First-principles data

* TmMgIn (space group P-62m, No. 189): r2SCAN resistivity rise at 300 K 0.35 % per K, resistivity at 77 K 5.3 μΩ cm, resistivity of 8nm wire along best of three axes at 300 K 41 μΩ cm, current weighted mean free path at 300 K 25 nm, Drude lifetime at 300 K 42 fs, electronic thermal conductivity by Wiedemann Franz at 300 K 27 W/(m K)
* HfSnO4 (space group Cmmm, No. 65): r2SCAN formation energy -2.81 eV per atom